DFT results

| Formula | Symmetry | Case | Functional | Remark | Result |
|---|---|---|---|---|---|
| CrB-type molybdenum monoboride | - | (011) single crystal, transport along [100], fully diffuse surface scattering (p = 0) | r2SCAN + a Boltzmann size-effect model | not checked against measurements; its bulk resistivity comes from a calculation that missed its lab check | line resistivity at 295 K (5 nm CD, aspect ratio 1) 38.0 micro-ohm cm; line resistivity at 295 K (10 nm CD, aspect ratio 1) 26.8 micro-ohm cm; line resistivity at 295 K (20 nm CD, aspect ratio 1) 21.3 micro-ohm cm |
| 4H-Ag | P63/mmc | (11-20) top surface, current in that plane and perpendicular to [1-100], single crystal with fully diffuse surfaces | r2SCAN + a Boltzmann size-effect model | not checked against measurements | line resistivity at 295 K (5 nm CD, aspect ratio 1) 24.1 micro-ohm cm; line resistivity at 295 K (10 nm CD, aspect ratio 1) 12.8 micro-ohm cm; line resistivity at 295 K (20 nm CD, aspect ratio 1) 7.13 micro-ohm cm |
| orthorhombic YPd | Cmcm | (100) single crystal, in-plane transport perpendicular to [001], fully diffuse surface scattering (p = 0) | r2SCAN + a Boltzmann size-effect model | not checked against measurements; its bulk resistivity comes from a calculation that missed its lab check | line resistivity at 295 K (5 nm CD, aspect ratio 1) 87.3 micro-ohm cm; line resistivity at 295 K (10 nm CD, aspect ratio 1) 55.6 micro-ohm cm; line resistivity at 295 K (20 nm CD, aspect ratio 1) 40.1 micro-ohm cm |
| CaRh2Ge2 | I4/mmm | averaged over orientations, single crystal with fully diffuse surfaces | r2SCAN + spin-orbit coupling + a Boltzmann size-effect model | not checked against measurements; its bulk resistivity comes from a calculation that missed its lab check | line resistivity at 295 K (5 nm CD, aspect ratio 1) 52.1 micro-ohm cm; line resistivity at 295 K (10 nm CD, aspect ratio 1) 33.1 micro-ohm cm; line resistivity at 295 K (20 nm CD, aspect ratio 1) 23.4 micro-ohm cm; line resistivity at 295 K (50 nm CD, aspect ratio 1) 17.6 micro-ohm cm |
| tetragonal Zr2Al | I4/mcm | (100) single crystal, transport along [001], fully diffuse surface scattering (p = 0) | r2SCAN + a Boltzmann size-effect model | not checked against measurements; its bulk resistivity comes from a calculation that missed its lab check | line resistivity at 295 K (5 nm CD, aspect ratio 1) 43.1 micro-ohm cm; line resistivity at 295 K (10 nm CD, aspect ratio 1) 37.1 micro-ohm cm; line resistivity at 295 K (20 nm CD, aspect ratio 1) 34.3 micro-ohm cm |
| hexagonal CaZn5 | P6/mmm | (11-20) single crystal, in-plane transport perpendicular to [0001], fully diffuse surface scattering (p = 0) | r2SCAN + a Boltzmann size-effect model | not checked against measurements; its bulk resistivity comes from a calculation that missed its lab check | line resistivity at 295 K (5 nm CD, aspect ratio 1) 37.7 micro-ohm cm; line resistivity at 295 K (10 nm CD, aspect ratio 1) 25.4 micro-ohm cm; line resistivity at 295 K (20 nm CD, aspect ratio 1) 19.4 micro-ohm cm |
| h-Al2Ti | - | upper face (010), I along [100], single grain, diffuse surfaces (p = 0), lattice parameters with a less than b | r2SCAN + a Boltzmann size-effect model | not checked against measurements; its bulk resistivity comes from a calculation that missed its lab check | line resistivity at 295 K (5 nm CD, aspect ratio 1) 40.6 micro-ohm cm; line resistivity at 295 K (10 nm CD, aspect ratio 1) 26.0 micro-ohm cm; line resistivity at 295 K (20 nm CD, aspect ratio 1) 18.6 micro-ohm cm |
| tetragonal CaCu2Si2 | I4/mmm | (111) single crystal, transport along [1-10], fully diffuse surface scattering (p = 0) | r2SCAN + a Boltzmann size-effect model | not checked against measurements; its bulk resistivity comes from a calculation that missed its lab check | line resistivity at 295 K (5 nm CD, aspect ratio 1) 33.8 micro-ohm cm; line resistivity at 295 K (10 nm CD, aspect ratio 1) 21.6 micro-ohm cm; line resistivity at 295 K (20 nm CD, aspect ratio 1) 15.4 micro-ohm cm |
| hcp Zn | P63/mmc | (0001) top surface, current in that plane and perpendicular to [11-20], single crystal with fully diffuse surfaces | r2SCAN + a Boltzmann size-effect model | not checked against measurements | line resistivity at 295 K (5 nm CD, aspect ratio 1) 29.8 micro-ohm cm; line resistivity at 295 K (10 nm CD, aspect ratio 1) 17.9 micro-ohm cm; line resistivity at 295 K (20 nm CD, aspect ratio 1) 12.0 micro-ohm cm |
| B19 MoPt | - | no grain boundaries, completely diffuse surface scattering, orientation average | RPBE + a Boltzmann size-effect model | not checked against measurements; its bulk resistivity comes from a calculation that missed its lab check | line resistivity at 295 K (5 nm CD, aspect ratio 1) 51.3 micro-ohm cm; line resistivity at 295 K (10 nm CD, aspect ratio 1) 38.6 micro-ohm cm; line resistivity at 295 K (20 nm CD, aspect ratio 1) 32.3 micro-ohm cm; line resistivity at 295 K (50 nm CD, aspect ratio 1) 28.8 micro-ohm cm |
| hexagonal Re2C | P6_3/mmc | (11-20) single crystal, transport along [1-100], fully diffuse surface scattering (p = 0) | r2SCAN + a Boltzmann size-effect model | not checked against measurements; its bulk resistivity comes from a calculation that missed its lab check | line resistivity at 295 K (5 nm CD, aspect ratio 1) 42.4 micro-ohm cm; line resistivity at 295 K (10 nm CD, aspect ratio 1) 26.6 micro-ohm cm; line resistivity at 295 K (20 nm CD, aspect ratio 1) 18.6 micro-ohm cm |
| Pt2Mo-type VNi2 | Immm | (011) single crystal, in-plane transport perpendicular to [100], fully diffuse surface scattering (p = 0) | r2SCAN + a Boltzmann size-effect model | not checked against measurements; its bulk resistivity comes from a calculation that missed its lab check | line resistivity at 295 K (5 nm CD, aspect ratio 1) 86.9 micro-ohm cm; line resistivity at 295 K (10 nm CD, aspect ratio 1) 61.6 micro-ohm cm; line resistivity at 295 K (20 nm CD, aspect ratio 1) 49.2 micro-ohm cm |